First-principles data

Compound, Space group, Functional, Density of electronic states g(E) within roughly 0.2 eV on either side of the Fermi level [states/eV per atom]
tetragonal BaCu2P2, I4/mmm, r2SCAN+SOC, 0.496